Simulation summary

Ge$_{3}$Ti$_{5}$ in P-31m
functional: BEEF-vdW
N(E) within ~0.4 eV of E$_{F}$: 0.799 states/eV per atom

Ca$_{2}$Ir$_{3}$V in P6$_{3}$/mmc
functional: LDA
N(E) within ~0.4 eV of E$_{F}$: 0.733 states/eV per atom